Simulation summary

Q: What does r2SCAN give for SrCu2O2 (I41/amd)?
A: The modulus of elasticity in shear is 29 GPa and the Young's modulus E is 79 GPa.

Q: What does r2SCAN give for La12OCl34 (Pm, no. 6)?
A: The modulus of elasticity in shear is 16 GPa and the Young's modulus E is 42 GPa.

Q: What does r²SCAN+rVV10 give for Na4Mg2Sn6B9N9Se10S6 (P-6m2, no. 187)?
A: The modulus of elasticity in shear is 27 GPa and the Young's modulus E is 69 GPa.

Task: estimate the r²SCAN+rVV10 result for TlSbO2 (C2/c).
Answer: modulus of elasticity in shear 17 GPa and Young's modulus E 42 GPa